Within r2SCAN+rVV10, potassium sodium gold antimonide (KNaAuSb) in Amm2 is found to have a me*[100] of 0.11 m0, an electron effective mass me* along the c direction of 0.51 m0 and a conduction-band effective mass along b of 0.56 m0.
Cr6CN3 in R3 was studied in r²SCAN, where its principal component of the electric field gradient at the carbon site equals -0.23 ×10²¹ V/m² and its asymmetry parameter η of the C EFG tensor equals 0.83.